Compound	Space group	System	Method	Result
Ti3Cu4In	P4/mmm	neutral In vacancy, relative to the pure elements, supercell of 32 atoms	r2SCAN+D3(BJ)-ATM	energy of formation 2.46 eV
NbWS4	P2/m	-	DFT (LDA)	mean density of states in a window of roughly ±0.4 eV centred on E_F 0.458 states/eV per atom
W2B3	Imm2	-	DFT-PBEsol	θ_D from elastic constants 642.9 K
BaZnTiSe4(100) surface	P4/nbm	thickness t = 4.1 Å	r2SCAN+D3(BJ)	VBM depth below vacuum 5.77 eV